At the r2SCAN meta-GGA level, RbY(SeO3)2 (#62) (at a temperature of 300 K) shows a median velocity of phonons carrying heat along the worst-conducting direction of 1.3 km/s and a κ-weighted median phonon lifetime for transport along the least conductive direction of 12 ps.

According to r2SCAN+rVV10, IrBr3 (#12) (at a temperature of 300 K) has a median velocity of phonons carrying heat along the worst-conducting direction of 1.0 km/s and a κ-weighted median phonon lifetime for transport along the least conductive direction of 41 ps.

At the r2SCAN+rVV10 level, Sr2Bi2O2Te3 (C2/m) (at 600 K) shows a median group velocity vg of the heat carriers in the direction of maximum thermal conductivity of 1.2 km/s and a median relaxation time of heat-carrying phonons along the highest-κ direction of 3.2 ps.

According to r2SCAN meta-GGA, Cs3AlGe2O7 (#15) (at a temperature of 300 K) has a median group velocity vg of the heat carriers in the direction of maximum thermal conductivity of 1.5 km/s and a median relaxation time of heat-carrying phonons along the highest-κ direction of 3.2 ps.

At the r2SCAN+rVV10 level, SnSeS (#12) (at a temperature of 300 K) shows a median velocity of phonons carrying heat along the worst-conducting direction of 1.3 km/s and a κ-weighted median phonon lifetime for transport along the least conductive direction of 83 ps.

At the r2SCAN meta-GGA level, Mo9Se11 (P63/m) (at 300 K) shows a median group velocity vg of the heat carriers in the direction of maximum thermal conductivity of 1.8 km/s and a median relaxation time of heat-carrying phonons along the highest-κ direction of 26 ps.

At the r2SCAN+rVV10 level, CdI2-type SiS2 (at a temperature of 300 K) shows a median velocity of phonons carrying heat along the worst-conducting direction of 2.3 km/s and a κ-weighted median phonon lifetime for transport along the least conductive direction of 58 ps.

At the r2SCAN meta-GGA level, AgTeO4 (P21/c) (at 300 K) shows a median velocity of phonons carrying heat along the worst-conducting direction of 1.7 km/s and a κ-weighted median phonon lifetime for transport along the least conductive direction of 20 ps.

According to r2SCAN+rVV10, Sn2SeS3 (#8) (at a temperature of 600 K) has a median group velocity vg of the heat carriers in the direction of maximum thermal conductivity of 2.5 km/s and a median relaxation time of heat-carrying phonons along the highest-κ direction of 7.8 ps.

According to r2SCAN+U, MnCr2F8 (#121) (at a temperature of 300 K) has a median group velocity vg of the heat carriers in the direction of maximum thermal conductivity of 2.2 km/s and a median relaxation time of heat-carrying phonons along the highest-κ direction of 3.5 ps.

At the r2SCAN+rVV10 level, 3R-MoSe2 (R3m) (at 600 K) shows a median group velocity vg of the heat carriers in the direction of maximum thermal conductivity of 2.6 km/s and a median relaxation time of heat-carrying phonons along the highest-κ direction of 14 ps.

At the r2SCAN meta-GGA level, Sr3Pt2O6 (C2/c) (at 300 K) shows a median group velocity vg of the heat carriers in the direction of maximum thermal conductivity of 1.8 km/s and a median relaxation time of heat-carrying phonons along the highest-κ direction of 9.6 ps.

According to r2SCAN meta-GGA, CuZn2F8 (#12) (at a temperature of 300 K) has a median velocity of phonons carrying heat along the worst-conducting direction of 1.5 km/s and a κ-weighted median phonon lifetime for transport along the least conductive direction of 3.0 ps.

At the r2SCAN+U level, Na4Mn2O5 (Fddd) (at 600 K) shows a median group velocity vg of the heat carriers in the direction of maximum thermal conductivity of 3.2 km/s and a median relaxation time of heat-carrying phonons along the highest-κ direction of 2.5 ps.

At the r2SCAN+rVV10 level, CrPSe3S (#12) (at a temperature of 300 K) shows a median velocity of phonons carrying heat along the worst-conducting direction of 1.2 km/s and a κ-weighted median phonon lifetime for transport along the least conductive direction of 43 ps.

At the r2SCAN+U level, NaMnO2 (Pmmn) (at 300 K) shows a median group velocity vg of the heat carriers in the direction of maximum thermal conductivity of 3.5 km/s and a median relaxation time of heat-carrying phonons along the highest-κ direction of 3.0 ps.